Calculated properties

(1 1 0) Ta8Cr surface [I4/mmm, #139], 20.6 Å thick film by DFT (PBEsol) → vacuum work function 4.9 eV